Calculated properties

Crystal & Space group & Method & Result \\
\hline
KNaNb2S6 & Cm & MACE-MPA-0 (machine-learned potential) & bulk modulus 35 GPa \\
Co5Ge & P-3m1 & MACE-MPA-0 (machine-learned potential) & volume 11.4 Å³/atom \\